Simulation summary

Q: What does DFT (LDA) give for a neutral S vacancy defect (VS) (site 1 of 3) in MoSSe (Cm) (supercell size: 27 atoms, reference: pure elements) (remark: doubtful: it includes the strain energy of another functional's geometry)?
A: The formation energy E_f is 3.27 eV.

Q: What does RPBE give for the h-magnesium oxide(10-10) surface (P6_3/mmc) (t_film = 18.1 Å)?
A: The electron affinity (EA) is 1.88 eV.
Experimentally, MgO (Fm-3m) has an electron affinity of 1 eV.

Q: What does PBE0 give for a freestanding sheet of GeBiInTe4 (biaxially strained in-plane by +1%)?
A: The calculated widest band gap in the vicinity of the Fermi level is 1.467 eV and the calculated E_LUMO − E_HOMO is 1.467 eV.

Q: What does DFT-PBEsol give for the (11-20) surface of ferroelectric LiTaO3 (R3c) (10.3 Å film)?
A: The valence band maximum below the vacuum level is 6.85 eV.